* Th2Sn3Bi3 (R-3m, no. 166), Pb dopant on a Sn site (Pb(Sn)), site fraction 1/12: r²SCAN density of states within about 0.4 eV of the Fermi energy 0.561 states/eV per atom
* HfTa2C3 (I4/mmm), Zr substituting for Hf, 1 in 5: PBEsol density of states within about 0.4 eV of the Fermi energy 0.291 states/eV per atom
* Si5C3Ge2 (Cm, no. 8), P dopant on a Si site (P(Si)) (site 5 of 5), site fraction 1/15: PBEsol density of states within about 0.4 eV of the Fermi energy 0.170 states/eV per atom
* Hg3SnS4 (Cmmm, no. 65): r²SCAN density of states within about 0.4 eV of the Fermi energy 0.228 states/eV per atom, highest phonon frequency at q = 0 for the cell used in the calculation 244.0 1/cm